GeSiO₄ [No. 113], (0 0 1) face, 16.7 Å film by r2SCAN+D3(BJ) (remark: doubtful: it includes the strain energy of another functional's geometry) -> specific surface energy 3.1 J/m2
YMnGe, (001) slab, about 14 Å thick (on the ordered crystal's own axes), with Mg for the outermost Y by DFT (PBEsol) -> magnetic moment per atom 0.6 Bohr magnetons per atom
Sc₂NiPtSe₇ [No. 74] by DFT (r2SCAN) -> ρ 6.324 g/cm³, mean nearest-neighbour (NN) spacing 2.486 Å, lattice parameter a 8.659 Å, b-axis lattice constant 8.808 Å, unit-cell edge length c 12.35 Å, average nearest-neighbor distance around Ni (CN = 6) 2.404 Å
BaCaSbBr [R-3m], neutral Ca vacancy, 32-atom cell by hybrid DFT (HSE06) -> calculated width of the largest electronic gap close to EF 1.637 eV, calculated occupied-unoccupied gap 0.245 eV, total spin magnetic moment of the cell 2 μ_B, largest atomic spin magnetic moment 0.329 μ_B
La₂BiSbO₄Te₂ [No. 38] by MACE-MPA-0 (machine-learned potential) -> Hill shear modulus 15.56 GPa, VRH-averaged elastic modulus E 43.21 GPa, maximum phonon frequency at Γ (simulation cell) 472.8 cm⁻¹, ΔH_mix relative to LaBiO₂Te (I4mm) and LaSbO₂Te (I4mm) -9.063 meV/atom, Poisson's ratio (Voigt–Reuss–Hill average) 0.388, longitudinal sound speed in the polycrystalline material 3.409 km/s
Ca₂AlCrF₁₀ [No. 2] by DFT (PBEsol) -> largest atomic spin magnetic moment 2.314 μ_B, ΔH_mix relative to CaCrF₅ (C2/c) and CaAlF₅ (C2/c) 1.387 meV/atom
TiAlBr₂Cl₄ [No. 2] by hybrid DFT (HSE06) -> largest atomic spin magnetic moment 0.885 μ_B
ScTiPd₂ [No. 123], (1 1 0) face, 6.7 Å film by DFT (r2SCAN) -> density of states within about 0.2 eV of the Fermi energy 0.759 states/eV per atom
Y₂Pt [No. 62], (0 0 1) face, 17.4 Å film by hybrid DFT (HSE06) -> vacuum work function 2.7 eV
CsCo2S2 [I4/mmm], (100) surface, 7.4 Å film by DFT (r2SCAN) -> calculated electronic band gap 0.0 eV
Mg₂CdZnTe₄ [No. 160] by DFT (PBEsol) -> volume per atom 32 Å^3/atom
Ca₂La₂Ru [No. 123], neutral interstitial C (Cᵢ), 30-atom cell, from the pure elements by hybrid DFT (HSE06) (remark: doubtful: it includes the strain energy of another functional's geometry) -> formation energy E_f -0.2 eV